Calculated properties

[r²SCAN] Zn5Cs2As4 (Cmcm, No. 63): net magnetic moment μ = 0.00 μB/atom
[r2SCAN+rVV10] GeTe2O8 (Cc): net magnetic moment μ = 0.00 μB/atom
[r²SCAN] MgCu2SiSe4(010) (Pmn2_1, No. 31): ionisation energy = 5.12 eV
[r²SCAN] Y4Sc7ZrO16 (Pm) (remark: the magnetic order is undecided): net magnetic moment μ = 0.05 μB/atom
[HSE] NbIrRbO6 (P2, No. 3): computed electronic band gap = 1.66 eV
[linear response in r2SCAN] Ti4AlBe3N7 (P3m1, No. 156): electron-phonon coupling strength = 0.64
[r²SCAN] GeSi7C8 (P-4m2): cell volume per atom = 10.5 Å3/atom
[Boltzmann equation in PET-MAD, on a structure that the potential relaxed and DFT didn't] Mg3Rb2Cs2Br4Cl6 (Cmce, No. 64), temperature: 300: average phonon linewidth as a percentage of frequency at room temperature from a BTE calculation with a machine learning potential (MLP) = 9.52 %